## ordered BaAu3Ge0.5Si0.5 in C2/m
DFT-r2SCAN results
Ba 5p orbital occupancy per atom: 6.0
occupied Ba 5p band center relative to the Fermi level: -14.24 eV
Au 5d orbital occupancy per atom: 9.7
occupied Au 5d band center relative to the Fermi level: -4.90 eV
Ge 4s orbital occupancy per atom: 1.6
occupied Ge 4s band center relative to the Fermi level: -9.21 eV

## YbAuIn2 in Cmcm
DFT-r2SCAN results
Yb 5d orbital occupancy per atom: 1.8
occupied Yb 5d band center relative to the Fermi level: -3.53 eV
Yb 4f orbital occupancy per atom: 13.8
occupied Yb 4f band center relative to the Fermi level: -0.28 eV
Au 5d orbital occupancy per atom: 9.5
occupied Au 5d band center relative to the Fermi level: -5.24 eV

## indium tellurate (In2TeO6) in P42/mnm
DFT-r2SCAN results
Te 5p orbital occupancy per atom: 1.2
DOS-weighted average of E − E_VBM over occupied Te 5p states: -5.40 eV
O 2p orbital occupancy per atom: 5.0
DOS-weighted average of E − E_VBM over occupied O 2p states: -2.45 eV

## MnMo2V3 in Cmmm
DFT-r2SCAN results
V 3d orbital occupancy per atom: 3.9
occupied V 3d band center relative to the Fermi level: -1.80 eV
Mo 4d orbital occupancy per atom: 5.4
occupied Mo 4d band center relative to the Fermi level: -2.31 eV
Mn 3d orbital occupancy per atom: 5.7
occupied Mn 3d band center relative to the Fermi level: -2.40 eV

## SnHgCuAgSe4 in I-4
r²SCAN+rVV10 results
Ag 4d orbital occupancy per atom: 9.8
occupied Ag 4d band center relative to the Fermi level: -3.72 eV
Cu 3d orbital occupancy per atom: 9.7
occupied Cu 3d band center relative to the Fermi level: -1.92 eV
Hg 5d orbital occupancy per atom: 10
occupied Hg 5d band center relative to the Fermi level: -7.13 eV

## U2H2Br3Cl in P3m1
r²SCAN+rVV10 results
U 6d orbital occupancy per atom: 1.9
U 5f orbital occupancy per atom: 3.2
DOS-weighted average of E − E_VBM over occupied U 5f states: -0.32 eV
H 1s orbital occupancy per atom: 1.1
DOS-weighted average of E − E_VBM over occupied H 1s states: -4.46 eV
Br 4p orbital occupancy per atom: 5.2

## MnGaSn in I4/mmm
DFT-r2SCAN results
Mn 3d orbital occupancy per atom: 5.7
occupied Mn 3d band center relative to the Fermi level: -2.85 eV
Ga 4s orbital occupancy per atom: 1.3
occupied Ga 4s band center relative to the Fermi level: -6.50 eV
Ga 4p orbital occupancy per atom: 2.3
occupied Ga 4p band center relative to the Fermi level: -3.71 eV

## Cu3In3SiSe8 in P-4
r²SCAN+rVV10 results
Cu 3d orbital occupancy per atom: 9.8
DOS-weighted average of E − E_VBM over occupied Cu 3d states: -1.66 eV
In 5s orbital occupancy per atom: 1.0
DOS-weighted average of E − E_VBM over occupied In 5s states: -6.58 eV
In 5p orbital occupancy per atom: 1.6
Si 3p orbital occupancy per atom: 2.3

## AgPt4La2P3 in P-4m2
DFT-r2SCAN results
La 5d orbital occupancy per atom: 2.1
occupied La 5d band center relative to the Fermi level: -3.22 eV
La 4f orbital occupancy per atom: 0.2
occupied La 4f band center relative to the Fermi level: -2.31 eV
Pt 5d orbital occupancy per atom: 8.9
occupied Pt 5d band center relative to the Fermi level: -3.84 eV

## Pt2BaGeSi in P4/nmm
DFT-r2SCAN results
Ge 4p orbital occupancy per atom: 2.9
occupied Ge 4p band center relative to the Fermi level: -3.24 eV
Si 3p orbital occupancy per atom: 3.0
occupied Si 3p band center relative to the Fermi level: -3.81 eV

## half-Heusler LaPtBi in F-43m
r²SCAN+rVV10 results
Bi 6s orbital occupancy per atom: 1.7
occupied Bi 6s band center relative to the Fermi level: -11.10 eV
Bi 6p orbital occupancy per atom: 3.5
occupied Bi 6p band center relative to the Fermi level: -2.72 eV

## C10H12N2OS2 in P-1
r²SCAN+rVV10 results
N 2p orbital occupancy per atom: 3.2
DOS-weighted average of E − E_VBM over occupied N 2p states: -5.62 eV
S 3p orbital occupancy per atom: 4.0
DOS-weighted average of E − E_VBM over occupied S 3p states: -2.38 eV

## Ga2Co3La in P6/mmm
DFT-r2SCAN results
La 5d orbital occupancy per atom: 2.4
occupied La 5d band center relative to the Fermi level: -2.48 eV
La 4f orbital occupancy per atom: 0.2
occupied La 4f band center relative to the Fermi level: -1.58 eV
Co 3d orbital occupancy per atom: 7.8
occupied Co 3d band center relative to the Fermi level: -2.01 eV

## Ga2SrSb2O7 in R32
DFT-r2SCAN results
Sb 5p orbital occupancy per atom: 1.6
DOS-weighted average of E − E_VBM over occupied Sb 5p states: -3.02 eV
O 2p orbital occupancy per atom: 5.0
DOS-weighted average of E − E_VBM over occupied O 2p states: -2.46 eV

## La6AgIn2 in P-62m
DFT-r2SCAN results
La 5d orbital occupancy per atom: 2.2
occupied La 5d band center relative to the Fermi level: -1.06 eV
La 4f orbital occupancy per atom: 0.1
occupied La 4f band center relative to the Fermi level: -0.69 eV
Ag 4d orbital occupancy per atom: 9.7
occupied Ag 4d band center relative to the Fermi level: -5.25 eV

## SnNb4B2P in P-6m2
DFT-r2SCAN results
Nb 4d orbital occupancy per atom: 4.2
occupied Nb 4d band center relative to the Fermi level: -2.98 eV
Sn 5s orbital occupancy per atom: 1.4
occupied Sn 5s band center relative to the Fermi level: -7.91 eV
Sn 5p orbital occupancy per atom: 2.6
occupied Sn 5p band center relative to the Fermi level: -3.39 eV